Zn₃CdAl₄As₄O₄ [P1] by r²SCAN+rVV10 → formation energy from the elements -1.14 eV/atom
barium zinc gallium silicide BaZn₂GaSi [I4mm] by TM (remark: doubtful: the cell isn't fully relaxed) → formation energy from the elements -0.35 eV/atom
CoCN₂ [P6₃/mmc] by MACE-MPA-0 (machine-learned potential) → formation energy from the elements 0.26 eV/atom
lithium copper silicide LiCu₂Si [Fm3̄m] by HSE06 → formation energy from the elements -0.22 eV/atom
copper manganese indium sulfide CuMn₂InS₄ [I4̄2m] by HSE06 → formation energy from the elements -0.92 eV/atom
MoV2 [Fd-3m] by RPA@r²SCAN → formation energy from the elements 0.02 eV/atom
Mo-Ni-Al compound MoNi₂Al₃ [P4/mmm] by HSE06 (remark: doubtful: it includes the strain energy of another functional's geometry) → formation energy from the elements -0.52 eV/atom
Li2ClI [I-42d] by GGA-PBEsol → formation energy from the elements -1.61 eV/atom